DFT results

Li2BeSiTe4 (C2) | HSE12s | calculated electronic band gap: 2.1 eV
Ag2MoBr6 (R-3, #148), -0.5% strain applied along the [11-20] axis | PBEsol+DMFT | calculated electronic band gap: 0.0 eV
K2SnAs2 (Ibam, #72), +0.8% strain applied along the [010] axis | SCAN | calculated electronic band gap: 1.2 eV
Cd2Hg2S3Se (Pm), -2.25% biaxial strain in the (010) plane | hybrid DFT (HSE06) | calculated electronic band gap: 1.0 eV
CaVF5 (Immm) | hybrid DFT (HSE06) (remark: not the ground state) | calculated electronic band gap: 3.5 eV
C4H4I2HgN2 (C2/c, #15), in the C4H4Br2HgN2 lattice | DFT (LDA) | calculated electronic band gap: 0.8 eV
Ge2SiN4 (I-42d, #122), +2% strain applied along the [001] axis | GW (G₀W₀@r2SCAN) | calculated electronic band gap: 4.5 eV
CdHgZn2Se4 (Pm) | hybrid DFT (HSE06) | calculated electronic band gap: 1.3 eV